Calculated properties

formula	symmetry	theory	bulk modulus divided by modulus of rigidity	longitudinal wave speed cL [km/s]	transverse sound velocity [km/s]	mean sound speed [km/s]	Debye temp. [K]	κ_min [W m-1 K-1]
C₈H₂Cu₂N₁₂O	C2/c	r2SCAN+rVV10	2.26	4.35	2.29	2.56	328	0.92
Ba₃Ge₆O₁₂N₂	P-3	r²SCAN	2.19	4.58	2.44	2.73	328	0.86